Simulation summary

SnPt3Te8 [P-3m1], (0001) plane strained biaxially by +1% / r2SCAN+D3(BJ) / out-of-plane strain ε_⊥ for the (0001) orientation -1.198 %
Pb4STe3 [R-3m], (0001) plane strained biaxially by -3% / DFT (r2SCAN) / out-of-plane strain ε_⊥ for the (0001) orientation 3.174 %
W2MoVTe8 [P3m1], (0001) plane strained biaxially by +0.75% / r2SCAN+rVV10 / out-of-plane strain ε_⊥ for the (0001) orientation -0.410 %
Mn3Fe2Co2 [R3m], (0001) plane strained biaxially by +1% / DFT (r2SCAN) / out-of-plane strain ε_⊥ for the (0001) orientation -0.448 %
Ga3Al4P6As [R3m], (0001) plane strained biaxially by +1.2% / hybrid DFT (HSE06) / out-of-plane strain ε_⊥ for the (0001) orientation -0.385 %
Ga5Al3TeSe7 [P3m1], (0001) plane strained biaxially by -1.5% / HSE06+D3 / out-of-plane strain ε_⊥ for the (0001) orientation 0.758 %
Ag2CuAl4 [R3m], (0001) plane strained biaxially by -2% / DFT (r2SCAN) / out-of-plane strain ε_⊥ for the (0001) orientation 1.518 %
GdH3 [P6_3/mmc], (0001) plane strained biaxially by +2% / DFT (PBEsol) / out-of-plane strain ε_⊥ for the (0001) orientation -0.418 %
Mg4Rh2PtAu [R-3m], (0001) plane strained biaxially by -1% / DFT (r2SCAN) / out-of-plane strain ε_⊥ for the (0001) orientation 0.591 %
ScGeSbSe4 [R3m], (0001) plane strained biaxially by +1.6% / r2SCAN+rVV10 / out-of-plane strain ε_⊥ for the (0001) orientation -1.722 %
Sr3Mg2Ag2Bi4 [P-3m1], (0001) plane strained biaxially by +1.2% / DFT (r2SCAN) / out-of-plane strain ε_⊥ for the (0001) orientation -0.788 %
Sn7S2Se2Te3 [R-3m], (0001) plane strained biaxially by +2.4% / DFT (r2SCAN) / out-of-plane strain ε_⊥ for the (0001) orientation -2.492 %
Hf3TiS4Se4 [P-3m1], (0001) plane strained biaxially by +1% / r2SCAN+D3(BJ) / out-of-plane strain ε_⊥ for the (0001) orientation -0.467 %
CsGdO2 [P63/mmc], +3% biaxial strain in the (0001) plane / DFT (PBEsol) / out-of-plane strain ε_⊥ for the (0001) orientation -1.546 %
CoNi3GeSi3 [R3], (0001) plane strained biaxially by +1.5% / DFT (r2SCAN) / out-of-plane strain ε_⊥ for the (0001) orientation -1.432 %
ZrVN2 [P3m1], (0001) plane strained biaxially by -1% / DFT (r2SCAN) / out-of-plane strain ε_⊥ for the (0001) orientation 0.859 %